Calculated properties

Task: estimate the r²SCAN result for Ti6Fe2Co3Ir intermetallic [No. 107] (remark: doubtful).
Answer: ρ_calc 7.803 g/cm³, avg. NN distance r_NN 2.583 Å, unit cell dimension a 4.252 Å, c 18.08 Å, mean Ir–neighbor distance (13 nearest neighbors) 2.781 Å and mean Co–neighbor distance (13 nearest neighbors) 2.764 Å

Q: What does HISS give for Al4GaN2P3 [No. 119]?
A: The computed bandgap is 1.0 eV.

Q: What does GGA-PBEsol give for a Nb-for-Ta substitution (Nb_{Ta}) (site 2 of 3) in lithium tantalum nitride Li2Ta3N5 [No. 12] (8.33% Nb)?
A: The density of states N(E) averaged over approximately E_F ± 0.4 eV is 0.167 states/eV per atom.

Q: What does r²SCAN+D3(BJ) give for a neutral La vacancy (site 2 of 3) in La3LuO6 [Pm] (30-atom cell)?
A: The largest on-site spin moment is 0.655 μ_B.

Q: What does vdW-DF2 give for the sodium magnesium aluminum selenide NaMg2AlSe4 [No. 121]?
A: The Hill shear modulus is 14.93 GPa, the Hill Young's modulus E_H is 39.68 GPa, the elastic stiffness coefficient c11 is 56.80 GPa, the elastic stiffness coefficient c12 is 30.44 GPa, the elastic stiffness coefficient c13 is 33.41 GPa and the elastic stiffness coefficient c33 is 42.11 GPa.

Q: What does GGA-PBEsol give for the (100) surface of strontium niobium oxide Sr2NbO4 [No. 139] (4.0 Å film)?
A: The computed bandgap is 0.0 eV.

Task: estimate the r²SCAN+SOC result for a Tl-for-Al substitution (Tl_{Al}) in calcium nickel aluminum silicide Ca2Ni3AlSi4 [No. 115] (1 in 4).
Answer: density of states N(E) averaged over approximately E_F ± 0.4 eV 0.382 states/eV per atom

Task: estimate the r²SCAN result for Tl substituting for In in Mg7In2Ga2 [C2/m] (1 in 6).
Answer: density of states N(E) averaged over approximately E_F ± 0.4 eV 0.333 states/eV per atom

Q: What does HSE give for the (100) orthorhombic europium(III) fluoride surface (9.9 Å film)?
A: The largest on-site spin moment is 5.940 μ_B.

Task: estimate the sX-LDA result for Al2Ge2O8Sr [No. 147].
Answer: computed smallest direct gap 5.578 eV

Task: estimate the r²SCAN+SOC result for the strontium copper gallium nitride SrCuGaN [No. 129].
Answer: density of states N(E) averaged over approximately E_F ± 0.4 eV 0.279 states/eV per atom

Q: What does r²SCAN-L give for Hf substituting for V in VZn7 [Fm-3m] (1 in 4)?
A: The density of states N(E) averaged over approximately E_F ± 0.4 eV is 0.440 states/eV per atom.

Q: What does PET-MAD-S 1.6 (machine-learned potential) give for the (110) surface of TiPtAu [I4mm] (9.4 Å film)?
A: The surface energy is 1.5 J/m².

Task: estimate the HSE result for a Cd-for-Zn substitution (Cd_{Zn}) (next to 4 Se) in SSe3Zn4 [No. 115] (1 in 16).
Answer: computed widest gap in the density of states around E_F 2.474 eV and computed energy separation between the highest filled and lowest empty states 2.474 eV

Q: What does r²SCAN+D3(BJ) give for a sheet of hafnium zirconium tantalum selenide HfZrTa2Se8 [No. 12] (2 layers)?
A: The avg. NN distance r_NN is 2.608 Å, the thickness t measured between outermost atomic centres is 9.510 Å and the avg. interlayer spacing is 6.230 Å.

Task: estimate the r²SCAN result for a Mg-for-Ca substitution (Mg_{Ca}) (13-fold site) in calcium indium oxide Ca4In2O [No. 141] (1 in 16).
Answer: energy of substitution 0.8 eV